CsKPdH₂ in I4mm / MGGAC / average electron effective mass: 0.42 mₑ
KLiB₂O₄ in I4̄ / r2SCAN+D3(BJ)-ATM / average electron effective mass: 0.66 mₑ